First-principles data

Compound; Symmetry; Case; Theory; Remark; Result; observed
CaNaO9P3; P-1, No. 2; -; r2SCAN+rVV10; -; "shear modulus μ 32 GPa; Young's modulus E 83 GPa"; -
Be2(BO3)F; R32; -; DFT (r2SCAN); -; "density 2.24 g/cm3; cohesive energy E_c 6.32 eV atom⁻¹"; -
B12Li11Mn12O36; P1, No. 1; -; r2SCAN+U; -; atomic volume 10.2 Å³/atom; -
CaCu5-type Ni5Y; -; (21-31) facet; DFT (r2SCAN); -; workfunction 4.09 eV; -
Br3RbSr; Cmcm, No. 63; -; hybrid DFT (HSE06); -; calculated bandgap energy 5.67 eV; -
F6GaLiTl2; Fm-3m, No. 225; (100) facet; DFT (r2SCAN); -; surface energy per unit area 0.34 J/m²; -
bismuth copper oxysulfide (BiCuOS); P4/nmm, No. 129; (102) facet; DFT (r2SCAN); -; ionisation energy 4.02 eV; -
MgMn6Sn6; P6/mmm, No. 191; double counting: fixed, kelvin: 600; r2SCAN+DMFT at 600 K with a fixed double counting, paramagnetic; -; "charge gap of the paramagnetic DMFT solution 0.0 eV; maximum persistent local magnetic moment along one axis in the paramagnetic state (DMFT) 2.96 μB; largest equal-time local moment ⟨m_z²⟩^(1/2) from dynamical mean-field theory (DMFT) 3.26 μB"; -
Ti5B6; Cmmm; -; DFT (r2SCAN); -; compression modulus 226 GPa; -
Ba2F2O2; C2/m, No. 12; -; hybrid DFT (HSE06); -; calculated bandgap energy 5.06 eV; -
CuNaS2; Pnnm, No. 58; -; r2SCAN+rVV10; -; atomic volume 19.1 Å³/atom; -
chalcopyrite silver gallium disulfide; -; -; HSE06+D3; -; ΔE_f -0.63 eV atom⁻¹; formation enthalpy = -302.8 kJ/mol, or -0.7846 eV/atom (298 K, EMF)
EuSiZn; P63/mmc, No. 194; -; DFT (r2SCAN); -; total magnetic moment per atom 2.34 μB per atom; -
HfMoMn; Imma; -; DFT (r2SCAN); -; ΔE_f -0.14 eV atom⁻¹; -
Ni2Si; Pnma; -; DFT (r2SCAN); -; ΔE_f -0.53 eV atom⁻¹; formation enthalpy = -34.1 kcal/mol (orthorhombic, 298 K)
Na2NiO8Sn3; R3m, No. 160; -; hybrid DFT (HSE06); -; atomic volume 14.0 Å³/atom; -
Rb2As3; Fmmm; -; DFT (r2SCAN); -; ΔE_f -0.55 eV atom⁻¹; -
Ga3Rb; I-4m2, No. 119; -; DFT (r2SCAN); -; atomic volume 24.7 Å³/atom; -
α-Sn2P2O7; P21/c; -; DFT (r2SCAN); -; compression modulus 26 GPa; -
La2Ni; Pnma, No. 62; -; DFT (r2SCAN); -; "density 6.90 g/cm3; decomposition energy (negative if stable) -1 meV atom⁻¹; cohesive energy E_c 4.38 eV atom⁻¹; density of states at the Fermi level 0.94 per eV per atom"; -
magnesium monoxide (MgO); Pm-3m, No. 221; -; diffusion Monte Carlo on cohesion (with LDA's fixed nodes, against r2SCAN); -; DMC correction to the cohesive energy -0.11 eV atom⁻¹; -
Rb2PbS2; P21/c; -; DFT (r2SCAN); -; ε_elec from r2SCAN 3.90; -
Se2TeY2; Immm, No. 71; (011) facet; r2SCAN+rVV10; -; surface energy per unit area 0.47 J/m²; -
ZnTiF6; R-3; -; DFT (r2SCAN); -; ΔE_f -3.29 eV atom⁻¹; -
potassium metaantimonate (KSbO3); R-3, No. 148; -; DFT (r2SCAN); -; total magnetic moment per atom 0.00 μB per atom; -
SrGdNiO4; I4mm; -; PBEsol+DMFT at 600 K, paramagnetic; -; "m*/m_DFT from DMFT 2.40; γ per formula unit (DMFT) 7.7 mJ/(mol K²); largest equal-time local moment ⟨m_z²⟩^(1/2) from dynamical mean-field theory (DMFT) 1.35 μB; maximum persistent local magnetic moment along one axis in the paramagnetic state (DMFT) 0.55 μB; calculated energy gap of the paramagnetic state from dynamical mean-field theory 0.0 eV"; -
AsBe2Ge2P3; C2, No. 5; -; DFT (r2SCAN); -; atomic volume 18.0 Å³/atom; -
pyrochlore Lu2V2O7; Fd-3m; -; PBEsol+DMFT at 600 K, paramagnetic; -; "largest equal-time local moment ⟨m_z²⟩^(1/2) from dynamical mean-field theory (DMFT) 1.52 μB; maximum persistent local magnetic moment along one axis in the paramagnetic state (DMFT) 0.99 μB; calculated energy gap of the paramagnetic state from dynamical mean-field theory 0.74 eV"; -
MnPt6Ta; P4/mmm, No. 123; -; DFT (r2SCAN); -; total magnetic moment per atom 0.62 μB per atom; -
Na4O8Pt3; R-3m, No. 166; (0001) facet; DFT (r2SCAN); may be polar; surface energy per unit area 0.82 J/m²; -
Pd3Sr2; Cmce, No. 64; -; DFT (r2SCAN); -; atomic volume 23.4 Å³/atom; -
V2O3; C2/c; -; r2SCAN+U; -; ΔE_f -2.52 eV atom⁻¹; V2O3 (R-3c): formation enthalpy = -290 kcal/mol (298 K)